Relaxed structures from a DFT study of interstitial H near the interface of h-BN on monolayer WSe2

They can include metastable forms and reference structures, such as a clean host or a free molecule. Learned potentials proposed many of the starting structures, and made any amorphous part.

A periodic cell (B84HN84Se32W16, charge -1), relaxed in r2SCAN+rVV10:
217
Lattice="13.1978 0 0 0 11.4296 0 0 0 16.7688" pbc="T T T"
Se 5.508 7.182 1.139
H 4.219 6.432 1.289
Se 1.808 1.235 1.6
Se 5.098 1.246 1.591
Se 8.416 1.249 1.582
Se 11.707 1.234 1.596
Se 0.158 4.089 1.628
Se 3.438 4.118 1.632
Se 6.732 4.087 1.573
Se 10.064 4.099 1.588
Se 1.825 6.917 1.637
Se 11.732 6.949 1.598
Se 8.463 6.951 1.566
Se 0.167 9.794 1.61
Se 3.439 9.791 1.577
Se 10.075 9.815 1.582
Se 6.785 9.854 1.56
W 3.464 0.271 3.249
W 6.763 0.299 3.247
W 8.406 3.154 3.241
W 6.709 6.045 3.173
W 5.127 8.794 3.175
W 8.413 8.862 3.227
W 0.157 0.279 3.263
W 10.054 0.285 3.254
W 1.801 3.119 3.291
W 5.077 3.146 3.266
W 11.693 3.135 3.268
W 0.144 5.995 3.295
W 10.076 5.998 3.259
W 1.807 8.819 3.274
W 11.703 8.851 3.265
W 3.419 5.968 3.394
Se 1.813 1.198 4.932
Se 5.108 1.227 4.915
Se 11.697 1.226 4.927
Se 8.401 1.25 4.912
Se 0.141 4.075 4.946
Se 6.745 4.132 4.882
Se 10.038 4.097 4.922
Se 8.367 6.944 4.875
Se 5.119 6.956 4.909
Se 11.688 6.956 4.945
Se 0.16 9.803 4.925
Se 3.49 9.777 4.891
Se 6.735 9.788 4.874
Se 10.038 9.806 4.915
Se 3.441 4.045 4.982
Se 1.766 6.949 4.988
B 6.229 3.441 8.35
B 8.114 5.074 8.342
N 7.171 6.162 8.339
B 7.643 7.523 8.34
N 6.7 8.61 8.349
B 7.171 9.971 8.338
N 8.585 10.244 8.344
B 4.815 10.788 8.345
N 6.229 11.061 8.343
B 2.457 0.175 8.369
B 9.056 0.175 8.356
N 3.871 0.447 8.353
N 10.47 0.447 8.353
B 0.102 0.992 8.381
B 6.7 0.992 8.358
N 1.515 1.264 8.405
N 8.113 1.264 8.383
B 4.343 1.808 8.359
B 10.943 1.808 8.36
N 5.758 2.081 8.36
N 12.357 2.081 8.379
B 1.987 2.624 8.391
B 8.585 2.624 8.366
N 3.401 2.895 8.38
N 10 2.896 8.364
B 12.828 3.441 8.376
N 1.045 3.713 8.39
N 7.644 3.712 8.356
B 3.871 4.257 8.361
B 10.471 4.257 8.357
N 5.285 4.529 8.351
N 11.885 4.53 8.37
B 1.515 5.073 8.373
N 2.929 5.346 8.371
N 9.528 5.346 8.352
B 5.756 5.89 8.352
B 12.356 5.89 8.38
N 0.572 6.162 8.375
B 3.401 6.707 8.375
B 10 6.707 8.367
N 4.814 6.978 8.385
N 11.413 6.979 8.402
B 1.044 7.523 8.37
N 2.458 7.796 8.377
N 9.057 7.796 8.354
B 5.286 8.338 8.361
B 11.885 8.338 8.381
N 0.101 8.61 8.375
B 2.93 9.156 8.362
B 9.529 9.156 8.35
N 4.344 9.427 8.363
N 10.943 9.427 8.368
B 0.572 9.972 8.361
N 1.986 10.244 8.361
B 11.414 10.788 8.356
N 12.828 11.061 8.366
N 2.458 0.183 11.631
N 9.057 0.183 11.618
B 3.872 0.455 11.621
B 10.471 0.455 11.628
N 0.101 0.999 11.641
N 6.7 0.999 11.612
B 1.515 1.271 11.637
B 8.114 1.271 11.616
N 4.343 1.816 11.622
N 10.942 1.816 11.634
B 5.757 2.088 11.615
B 12.356 2.088 11.639
N 1.986 2.632 11.637
N 8.585 2.632 11.618
B 3.4 2.904 11.626
B 9.999 2.904 11.626
N 6.229 3.448 11.61
N 12.827 3.448 11.641
B 1.044 3.721 11.638
B 7.643 3.721 11.611
N 3.872 4.265 11.619
N 10.471 4.265 11.628
B 5.286 4.537 11.608
B 11.885 4.537 11.635
N 1.515 5.081 11.633
N 8.114 5.081 11.606
B 2.929 5.354 11.621
B 9.528 5.353 11.617
N 5.757 5.898 11.598
N 12.356 5.898 11.635
B 0.572 6.17 11.633
B 7.171 6.17 11.599
N 3.4 6.714 11.612
N 9.999 6.714 11.618
B 4.814 6.986 11.601
B 11.413 6.986 11.628
N 1.044 7.53 11.63
N 7.643 7.53 11.596
B 2.458 7.803 11.62
B 9.056 7.803 11.608
N 5.286 8.347 11.596
N 11.885 8.347 11.631
B 0.101 8.619 11.632
B 6.7 8.619 11.597
N 2.929 9.163 11.618
N 9.528 9.163 11.614
B 4.343 9.435 11.607
B 10.942 9.435 11.626
N 0.572 9.98 11.634
N 7.171 9.98 11.601
B 1.986 10.252 11.628
B 8.585 10.252 11.61
N 4.815 10.796 11.611
N 11.413 10.796 11.632
B 6.229 11.068 11.607
B 12.827 11.068 11.636
B 5.761 5.897 14.815
N 7.175 6.169 14.824
B 3.404 6.714 14.837
N 4.816 6.985 14.769
B 7.646 7.53 14.828
B 5.29 8.346 14.801
N 6.704 8.619 14.801
N 4.348 9.434 14.841
B 2.461 0.182 14.896
B 9.06 0.182 14.886
N 3.876 0.454 14.897
N 10.474 0.454 14.912
B 0.105 0.999 14.906
B 6.704 0.999 14.87
N 1.519 1.271 14.881
N 8.118 1.271 14.857
B 4.348 1.815 14.895
B 10.946 1.815 14.914
N 5.762 2.088 14.878
N 12.361 2.088 14.911
B 1.991 2.631 14.897
B 8.589 2.631 14.876
N 3.405 2.903 14.893
N 10.003 2.903 14.898
B 6.233 3.448 14.871
B 12.832 3.448 14.918
N 1.049 3.72 14.906
N 7.648 3.72 14.863
B 3.876 4.264 14.881
B 10.474 4.264 14.905
N 5.29 4.537 14.857
N 11.888 4.537 14.916
B 1.519 5.08 14.908
B 8.118 5.081 14.863
N 2.933 5.353 14.878
N 9.532 5.353 14.882
B 12.359 5.897 14.906
N 0.576 6.169 14.913
B 10.003 6.714 14.871
N 11.417 6.985 14.871
B 1.048 7.53 14.903
N 2.462 7.803 14.869
N 9.061 7.803 14.852
B 11.889 8.345 14.89
N 0.105 8.617 14.903
B 2.934 9.163 14.874
B 9.532 9.163 14.875
N 10.947 9.434 14.888
B 0.576 9.979 14.912
B 7.175 9.978 14.851
N 1.99 10.251 14.899
N 8.589 10.251 14.874
B 4.819 10.795 14.874
B 11.417 10.795 14.912
N 6.232 11.068 14.865
N 12.831 11.068 14.916

A periodic cell (B84HN84Se32W16, charge +1), relaxed in r2SCAN+rVV10:
217
Lattice="13.1978 0 0 0 11.4296 0 0 0 16.7688" pbc="T T T"
Se 1.859 0.194 1.602
Se 5.162 0.19 1.601
Se 8.461 0.195 1.597
Se 11.759 0.191 1.598
Se 6.813 3.05 1.6
Se 10.112 3.049 1.598
Se 0.208 3.05 1.602
Se 3.512 3.051 1.648
Se 1.859 5.91 1.603
Se 5.162 5.913 1.603
Se 8.459 5.905 1.599
Se 11.76 5.909 1.599
Se 0.212 8.765 1.599
Se 3.511 8.767 1.601
Se 6.813 8.765 1.598
Se 10.11 8.763 1.595
W 1.847 2.091 3.275
W 5.178 2.088 3.273
W 8.463 2.099 3.263
W 11.76 2.096 3.264
W 0.212 4.955 3.268
W 3.512 4.974 3.276
W 6.81 4.955 3.267
W 10.111 4.954 3.263
W 1.861 7.814 3.265
W 5.164 7.816 3.265
W 8.463 7.811 3.262
W 11.76 7.814 3.262
W 0.212 10.67 3.264
W 3.511 10.673 3.267
W 6.813 10.669 3.263
W 10.11 10.669 3.261
Se 1.857 0.19 4.936
Se 5.164 0.187 4.935
Se 8.462 0.194 4.928
Se 11.757 0.191 4.928
Se 3.513 3.05 4.928
Se 6.817 3.05 4.936
Se 10.111 3.049 4.929
Se 0.204 3.05 4.937
Se 1.857 5.913 4.937
Se 5.165 5.916 4.936
Se 8.462 5.907 4.928
Se 11.757 5.911 4.929
Se 0.21 8.765 4.929
Se 3.511 8.766 4.931
Se 6.815 8.765 4.929
Se 10.11 8.764 4.928
B 2.44 0.484 8.369
B 9.039 0.484 8.361
N 3.853 0.757 8.371
N 10.452 0.757 8.36
B 0.083 1.301 8.364
B 6.682 1.301 8.363
N 1.497 1.574 8.367
N 8.096 1.573 8.359
B 4.325 2.118 8.383
B 10.923 2.118 8.374
N 5.739 2.389 8.37
N 12.338 2.389 8.366
B 1.969 2.934 8.383
B 8.568 2.934 8.374
N 3.382 3.206 8.411
N 9.981 3.206 8.397
B 6.211 3.75 8.371
B 12.809 3.75 8.37
N 1.026 4.023 8.374
N 7.625 4.023 8.368
B 3.854 4.566 8.39
B 10.453 4.566 8.38
N 5.268 4.838 8.379
N 11.867 4.838 8.373
B 1.497 5.383 8.371
B 8.097 5.383 8.365
N 2.912 5.655 8.378
N 9.511 5.655 8.367
B 5.739 6.199 8.366
B 12.338 6.199 8.364
N 0.554 6.472 8.366
N 7.153 6.472 8.363
B 3.383 7.016 8.365
B 9.982 7.016 8.357
N 4.797 7.288 8.363
N 11.396 7.288 8.357
B 1.025 7.832 8.377
B 7.624 7.832 8.372
N 2.439 8.104 8.366
N 9.038 8.104 8.358
B 5.269 8.649 8.375
B 11.867 8.649 8.372
N 0.083 8.921 8.397
N 6.682 8.921 8.396
B 2.912 9.465 8.368
B 9.51 9.465 8.361
N 4.326 9.738 8.368
N 10.925 9.738 8.361
B 0.555 10.281 8.382
B 7.154 10.281 8.38
N 1.969 10.553 8.376
N 8.568 10.553 8.368
B 4.797 11.098 8.369
B 11.396 11.098 8.363
N 6.212 11.37 8.372
N 12.811 11.37 8.37
N 2.438 0.488 11.646
N 9.037 0.488 11.627
B 3.852 0.758 11.642
B 10.452 0.76 11.625
N 0.082 1.305 11.639
N 6.681 1.305 11.637
B 1.494 1.575 11.644
B 8.096 1.577 11.627
N 10.923 2.121 11.63
B 5.74 2.393 11.643
B 12.336 2.393 11.632
N 8.566 2.938 11.631
B 9.981 3.21 11.626
N 6.209 3.754 11.646
N 12.808 3.754 11.64
B 1.023 4.027 11.645
B 7.625 4.026 11.631
N 10.452 4.57 11.63
B 5.268 4.843 11.643
B 11.865 4.843 11.63
N 1.496 5.386 11.648
N 8.095 5.387 11.631
B 2.909 5.66 11.644
B 9.509 5.659 11.626
N 5.738 6.203 11.638
N 12.337 6.203 11.633
B 0.552 6.476 11.633
B 7.153 6.476 11.627
N 3.381 7.019 11.639
N 9.98 7.019 11.628
B 4.795 7.292 11.63
B 11.393 7.292 11.627
N 1.024 7.835 11.633
N 7.623 7.836 11.627
B 2.437 8.108 11.629
B 9.038 8.108 11.624
N 5.266 8.652 11.628
N 11.865 8.652 11.629
B 0.081 8.924 11.626
B 6.681 8.924 11.623
N 2.91 9.468 11.631
N 9.508 9.469 11.627
B 4.323 9.74 11.627
B 10.922 9.741 11.625
N 0.553 10.285 11.632
N 7.152 10.285 11.627
B 1.966 10.556 11.63
B 8.566 10.557 11.623
N 4.795 11.101 11.637
N 11.394 11.101 11.628
B 6.21 11.373 11.629
B 12.807 11.373 11.628
N 4.324 2.121 11.665
N 1.967 2.937 11.667
B 3.381 3.209 11.651
N 3.852 4.57 11.666
B 2.439 0.479 14.898
B 9.044 0.481 14.895
N 3.859 0.755 14.893
N 10.455 0.756 14.898
B 0.069 1.296 14.886
B 6.698 1.291 14.883
N 1.495 1.575 14.902
N 8.101 1.572 14.892
B 4.368 2.073 14.926
B 10.919 2.116 14.881
N 5.745 2.387 14.894
N 12.336 2.389 14.887
B 1.91 2.925 14.935
B 8.571 2.933 14.883
N 9.981 3.206 14.864
B 6.222 3.753 14.898
B 12.795 3.75 14.884
N 1.024 4.024 14.898
N 7.625 4.023 14.896
B 3.877 4.626 14.928
B 10.45 4.566 14.88
N 5.272 4.843 14.89
N 11.866 4.839 14.885
B 1.494 5.392 14.901
B 8.1 5.386 14.895
N 2.916 5.662 14.893
N 9.512 5.655 14.896
B 5.75 6.214 14.883
B 12.337 6.2 14.9
N 0.558 6.472 14.901
N 7.157 6.474 14.891
B 3.389 7.033 14.883
B 9.984 7.016 14.906
N 4.801 7.292 14.885
N 11.399 7.288 14.909
B 1.028 7.837 14.884
B 7.631 7.835 14.884
N 2.443 8.109 14.886
N 9.043 8.104 14.905
B 11.87 8.649 14.893
B 5.277 8.653 14.873
N 0.087 8.922 14.868
N 6.687 8.921 14.86
B 2.917 9.468 14.883
B 9.515 9.463 14.901
N 4.331 9.738 14.878
N 10.928 9.737 14.903
B 0.555 10.281 14.877
B 7.163 10.278 14.873
N 1.973 10.557 14.885
N 8.572 10.552 14.891
B 4.81 11.088 14.876
B 11.395 11.096 14.896
N 6.217 11.368 14.876
N 12.811 11.369 14.885
N 3.385 3.208 15.17
H 3.398 3.197 16.236

A periodic cell (B84HN84Se32W16, charge -1), relaxed in r2SCAN+rVV10:
217
Lattice="13.1978 0 0 0 11.4296 0 0 0 16.7688" pbc="T T T"
H 2.362 4.188 0.468
Se 3.541 3.515 1.425
Se 2.017 0.584 1.59
Se 5.303 0.636 1.624
Se 8.599 0.596 1.616
Se 11.897 0.598 1.592
Se 6.912 3.423 1.624
Se 0.342 3.451 1.574
Se 10.239 3.451 1.598
Se 1.996 6.313 1.571
Se 5.318 6.303 1.591
Se 8.593 6.3 1.602
Se 11.895 6.31 1.585
Se 0.358 9.17 1.589
Se 3.654 9.169 1.596
Se 6.95 9.175 1.602
Se 10.25 9.165 1.593
W 2.027 2.526 3.215
W 3.641 5.322 3.213
W 0.354 5.355 3.238
W 8.603 2.503 3.28
W 11.894 2.499 3.263
W 6.954 5.332 3.27
W 10.254 5.357 3.26
W 2.003 8.216 3.26
W 5.299 8.21 3.257
W 8.605 8.212 3.26
W 11.907 8.214 3.253
W 0.353 11.076 3.252
W 3.672 11.071 3.268
W 6.95 11.069 3.278
W 10.259 11.066 3.264
W 5.314 2.49 3.356
Se 2.01 0.605 4.907
Se 8.612 0.587 4.933
Se 11.909 0.595 4.925
Se 0.37 3.447 4.902
Se 3.636 3.463 4.929
Se 10.262 3.458 4.933
Se 2.012 6.293 4.901
Se 5.292 6.295 4.91
Se 8.601 6.308 4.923
Se 11.913 6.307 4.916
Se 0.359 9.173 4.918
Se 3.65 9.158 4.924
Se 6.952 9.152 4.926
Se 10.256 9.157 4.923
Se 5.307 0.567 4.966
Se 6.973 3.453 4.968
B 2.412 0.361 8.36
B 9.011 0.361 8.371
N 3.826 0.632 8.368
N 10.425 0.633 8.368
B 0.056 1.177 8.357
B 6.655 1.177 8.375
N 1.47 1.45 8.371
N 8.068 1.45 8.388
B 4.298 1.993 8.373
B 10.897 1.993 8.37
N 5.712 2.265 8.369
N 12.311 2.266 8.354
B 1.942 2.81 8.38
B 8.54 2.81 8.396
N 3.355 3.081 8.396
N 9.954 3.081 8.401
B 6.184 3.626 8.373
B 12.784 3.626 8.357
N 1 3.899 8.377
N 7.599 3.899 8.401
B 3.827 4.441 8.37
B 10.426 4.441 8.374
N 5.241 4.714 8.365
N 11.84 4.714 8.358
B 1.471 5.259 8.36
B 8.069 5.259 8.377
N 2.885 5.53 8.363
N 9.484 5.53 8.374
B 5.712 6.075 8.363
B 12.311 6.075 8.356
N 0.527 6.347 8.354
N 7.126 6.347 8.369
B 3.356 6.891 8.355
B 9.954 6.891 8.364
N 4.769 7.165 8.373
N 11.368 7.165 8.373
B 0.998 7.708 8.36
B 7.597 7.708 8.373
N 2.413 7.98 8.35
N 9.011 7.98 8.363
B 5.241 8.525 8.386
B 11.84 8.525 8.382
N 0.056 8.796 8.389
N 6.655 8.796 8.402
B 2.885 9.341 8.359
B 9.484 9.341 8.369
N 4.299 9.614 8.386
N 10.898 9.614 8.386
B 0.528 10.156 8.368
B 7.126 10.156 8.383
N 1.941 10.429 8.358
N 8.54 10.429 8.372
B 4.77 10.974 8.375
B 11.369 10.974 8.369
N 6.185 11.245 8.383
N 12.783 11.245 8.366
N 2.405 0.368 11.625
N 9.004 0.368 11.644
B 3.819 0.64 11.628
B 10.418 0.64 11.639
N 0.048 1.184 11.625
N 6.647 1.184 11.64
B 1.463 1.457 11.621
B 8.061 1.457 11.642
N 4.291 2.001 11.625
N 10.889 2.001 11.634
B 5.705 2.273 11.633
B 12.304 2.273 11.626
N 1.934 2.817 11.614
N 8.533 2.817 11.641
B 3.348 3.089 11.618
B 9.947 3.089 11.637
N 6.176 3.634 11.633
N 12.775 3.634 11.619
B 0.991 3.906 11.614
B 7.59 3.906 11.638
N 10.418 4.45 11.633
N 3.819 4.45 11.616
B 5.233 4.722 11.626
B 11.832 4.722 11.625
N 1.462 5.266 11.611
N 8.061 5.266 11.639
B 2.877 5.539 11.615
B 9.476 5.538 11.637
N 5.705 6.083 11.63
N 12.304 6.083 11.624
B 0.52 6.355 11.618
B 7.119 6.355 11.637
N 3.348 6.899 11.618
N 9.947 6.899 11.638
B 4.762 7.171 11.627
B 11.361 7.171 11.632
N 0.991 7.715 11.621
N 7.59 7.715 11.641
B 2.405 7.988 11.622
B 9.004 7.988 11.641
N 5.233 8.532 11.633
N 11.832 8.532 11.633
B 0.049 8.804 11.628
B 6.647 8.804 11.64
N 2.877 9.348 11.627
N 9.476 9.348 11.643
B 4.291 9.621 11.632
B 10.89 9.62 11.638
N 0.52 10.165 11.629
N 7.119 10.165 11.643
B 1.934 10.437 11.627
B 8.533 10.437 11.644
N 4.762 10.981 11.634
N 11.361 10.981 11.637
B 6.176 11.253 11.64
B 12.775 11.253 11.631
B 1.929 2.82 14.834
N 3.344 3.089 14.82
N 0.986 3.907 14.811
B 3.815 4.451 14.842
B 1.459 5.266 14.844
N 2.874 5.54 14.827
B 2.401 0.37 14.895
B 9 0.369 14.923
N 3.815 0.641 14.896
N 10.414 0.641 14.916
B 0.045 1.186 14.893
B 6.643 1.186 14.915
N 1.458 1.459 14.869
N 8.057 1.458 14.909
B 4.286 2.002 14.878
B 10.885 2.002 14.902
N 5.7 2.274 14.901
N 12.299 2.274 14.893
B 8.529 2.819 14.897
N 9.942 3.09 14.88
B 6.172 3.635 14.898
B 12.772 3.635 14.868
N 7.587 3.907 14.893
B 10.415 4.45 14.897
N 5.229 4.723 14.882
N 11.828 4.723 14.888
B 8.058 5.267 14.91
N 9.472 5.539 14.909
B 5.7 6.084 14.896
B 12.3 6.083 14.89
N 0.516 6.355 14.875
N 7.114 6.356 14.911
B 3.344 6.9 14.87
B 9.943 6.9 14.915
N 4.757 7.173 14.878
N 11.357 7.173 14.893
B 0.987 7.716 14.882
B 7.585 7.716 14.913
N 2.401 7.989 14.888
N 9 7.989 14.925
B 5.229 8.533 14.886
B 11.829 8.533 14.887
N 0.044 8.804 14.87
N 6.643 8.804 14.887
B 2.873 9.35 14.897
B 9.472 9.35 14.92
N 4.287 9.622 14.885
N 10.886 9.622 14.895
B 0.516 10.165 14.894
B 7.115 10.165 14.912
N 1.93 10.438 14.901
N 8.529 10.437 14.925
B 4.758 10.982 14.904
B 11.358 10.982 14.908
N 6.173 11.254 14.911
N 12.772 11.254 14.899

A periodic cell (B84HN84Se32W16, charge +1), relaxed in r2SCAN+rVV10:
217
Lattice="13.1978 0 0 0 11.4296 0 0 0 16.7688" pbc="T T T"
Se 1.961 0.148 1.603
Se 5.258 0.143 1.599
Se 8.557 0.147 1.598
Se 11.854 0.142 1.601
Se 0.312 3 1.625
Se 3.614 3.002 1.604
Se 6.909 3.001 1.598
Se 10.208 3.002 1.6
Se 1.96 5.861 1.61
Se 5.259 5.862 1.601
Se 8.557 5.857 1.6
Se 11.857 5.864 1.605
Se 0.312 8.72 1.602
Se 3.61 8.718 1.599
Se 6.911 8.715 1.599
Se 10.208 8.716 1.599
W 1.97 2.047 3.273
W 5.263 2.047 3.265
W 11.85 2.045 3.268
W 8.559 2.051 3.263
W 0.308 4.915 3.276
W 3.613 4.907 3.27
W 6.909 4.906 3.264
W 10.209 4.907 3.266
W 1.962 7.768 3.267
W 5.261 7.766 3.265
W 8.56 7.763 3.264
W 11.859 7.768 3.267
W 0.31 10.625 3.266
W 3.61 10.622 3.265
W 6.91 10.622 3.263
W 10.206 10.621 3.264
Se 1.961 0.145 4.934
Se 5.26 0.143 4.93
Se 8.557 0.147 4.929
Se 11.853 0.142 4.932
Se 0.308 2.999 4.932
Se 3.618 3.001 4.935
Se 6.91 3 4.931
Se 10.207 3.001 4.932
Se 1.962 5.863 4.935
Se 5.262 5.863 4.931
Se 8.556 5.858 4.93
Se 11.853 5.866 4.936
Se 0.312 8.719 4.931
Se 3.611 8.717 4.932
Se 6.912 8.717 4.929
Se 10.206 8.717 4.931
B 2.415 0.497 8.37
B 9.013 0.497 8.363
N 3.828 0.769 8.365
N 10.427 0.769 8.363
B 0.058 1.313 8.37
B 6.657 1.313 8.361
N 1.472 1.586 8.37
N 8.071 1.586 8.358
B 4.3 2.13 8.377
B 10.898 2.13 8.378
N 5.713 2.402 8.362
N 12.312 2.402 8.371
B 1.944 2.947 8.385
B 8.542 2.947 8.374
N 3.357 3.219 8.406
N 9.956 3.219 8.4
B 6.185 3.763 8.367
B 12.784 3.763 8.378
N 1.001 4.036 8.383
N 7.6 4.035 8.367
B 3.829 4.579 8.392
B 10.427 4.579 8.389
N 5.243 4.85 8.379
N 11.842 4.85 8.386
B 1.472 5.396 8.379
B 8.071 5.396 8.367
N 2.887 5.668 8.386
N 9.486 5.668 8.378
B 5.714 6.212 8.365
B 12.313 6.212 8.373
N 0.529 6.484 8.373
N 7.128 6.484 8.361
B 3.358 7.028 8.368
B 9.956 7.028 8.364
N 4.771 7.301 8.362
N 11.37 7.301 8.365
B 1 7.845 8.38
B 7.599 7.845 8.371
N 2.414 8.117 8.367
N 9.013 8.117 8.36
B 5.243 8.662 8.373
B 11.842 8.662 8.378
N 0.058 8.934 8.402
N 6.656 8.934 8.394
B 2.886 9.478 8.369
B 9.485 9.477 8.365
N 4.3 9.75 8.367
N 10.899 9.75 8.368
B 0.529 10.294 8.389
B 7.128 10.293 8.381
N 1.944 10.565 8.38
N 8.542 10.565 8.372
B 4.772 11.111 8.367
B 11.371 11.111 8.37
N 6.186 11.382 8.373
N 12.785 11.383 8.381
N 2.412 0.501 11.642
N 9.011 0.501 11.63
B 3.827 0.773 11.633
B 10.424 0.773 11.631
N 6.654 1.318 11.629
B 1.469 1.588 11.647
B 8.068 1.59 11.627
N 4.297 2.134 11.642
N 10.896 2.134 11.642
B 5.713 2.406 11.631
B 12.309 2.405 11.647
N 8.54 2.951 11.632
B 3.357 3.222 11.648
B 9.953 3.223 11.634
N 6.183 3.767 11.634
B 7.597 4.039 11.629
N 10.425 4.583 11.643
B 5.242 4.856 11.635
B 11.837 4.856 11.649
N 8.068 5.4 11.632
B 2.885 5.673 11.649
B 9.481 5.673 11.632
N 5.711 6.216 11.635
B 7.126 6.489 11.629
N 3.354 7.032 11.645
N 9.953 7.033 11.636
B 4.77 7.305 11.632
B 11.366 7.306 11.637
N 0.997 7.848 11.646
N 7.597 7.849 11.63
B 2.412 8.121 11.636
B 9.01 8.122 11.629
N 5.24 8.665 11.631
N 11.839 8.665 11.638
B 0.054 8.938 11.634
B 6.654 8.938 11.626
N 2.883 9.481 11.634
N 9.482 9.482 11.631
B 4.298 9.754 11.628
B 10.895 9.754 11.63
N 0.526 10.298 11.637
N 7.125 10.298 11.628
B 1.94 10.569 11.632
B 8.539 10.57 11.626
N 4.768 11.115 11.631
N 11.367 11.114 11.635
B 6.183 11.387 11.626
B 12.78 11.385 11.635
N 0.055 1.317 11.651
N 1.94 2.951 11.669
N 12.782 3.767 11.67
B 0.998 4.039 11.656
N 3.826 4.583 11.652
N 1.469 5.399 11.672
N 12.31 6.216 11.654
B 0.525 6.49 11.65
B 2.423 0.487 14.888
B 9.008 0.495 14.898
N 3.829 0.769 14.89
N 10.424 0.769 14.895
B 0.054 1.308 14.911
B 6.657 1.311 14.897
N 1.473 1.586 14.914
N 8.069 1.586 14.902
B 4.31 2.121 14.878
B 10.88 2.126 14.879
N 5.713 2.401 14.894
N 12.306 2.404 14.91
B 8.534 2.946 14.883
N 3.357 3.218 14.876
N 9.95 3.22 14.858
B 6.184 3.762 14.895
N 7.595 4.036 14.895
B 3.835 4.582 14.894
B 10.409 4.579 14.868
N 5.237 4.851 14.895
N 11.836 4.852 14.896
B 8.064 5.397 14.896
N 2.886 5.673 14.907
N 9.481 5.669 14.884
B 5.713 6.215 14.902
B 12.305 6.221 14.916
N 0.529 6.491 14.924
N 7.124 6.485 14.906
B 3.364 7.044 14.895
B 9.951 7.03 14.903
N 4.771 7.304 14.899
N 11.371 7.301 14.911
B 7.597 7.846 14.895
B 1.002 7.863 14.886
N 2.414 8.121 14.895
N 9.013 8.117 14.908
B 5.246 8.665 14.887
B 11.841 8.667 14.893
N 0.057 8.94 14.864
N 6.657 8.934 14.873
B 2.891 9.482 14.888
B 9.483 9.478 14.903
N 4.301 9.752 14.892
N 10.9 9.752 14.901
B 0.531 10.298 14.873
B 7.129 10.293 14.883
N 1.944 10.567 14.877
N 8.542 10.565 14.894
B 4.777 11.108 14.89
B 11.367 11.111 14.896
N 6.187 11.382 14.888
N 12.785 11.388 14.89
B 1.984 2.902 14.951
B 12.72 3.753 14.955
B 1.492 5.458 14.977
N 0.999 4.037 15.23
H 0.979 3.996 16.279
